DFT results

Q: What does DFT-HSE06 give for CaMgTe<sub>2</sub> (R-3m, no. 166)?
A: The hole Fermi surface complexity factor (HSE06) is 1.0, the m<sub>h</sub>* in the lightest direction (HSE06) is 0.39 m0, the largest principal hole effective mass (HSE06) is 0.75 m0, the min[E<sub>VB1</sub>(k) − E<sub>VB2</sub>(k)] for the top two valence bands near the VBM (HSE06) is 0.00 eV, the assured HSE06 complexity factor for holes is 1.0 and the assured HSE06 hole DOS effective mass is 0.59 m0.

Q: What does r²SCAN+rVV10 give for the (100) face of SrTe<sub>4</sub>Y<sub>2</sub> (I-42d, no. 122) (remark: perhaps lowered by a distortion)?
A: The surface energy per unit area is 0.6 J m⁻².

Task: estimate the DFT-r2SCAN result for AsNb (I4<sub>1</sub>md, no. 109).
Answer: formation enthalpy -0.8 eV atom⁻¹

Task: estimate the r²SCAN, against HSE06's band edges result for interstitial H in GaB26As27 (F-43m).
Answer: donor ionization energy ΔE<sub>D</sub> from the conduction band edge 1.14 eV, acceptor CTL w.r.t. VBM 0.60 eV, depth ΔE of the deepest defect level from the closer of E<sub>c</sub> and E<sub>v</sub> 0.60 eV and ΔE<sub>form</sub>(H_i, q = +1) at the VBM 2.60 eV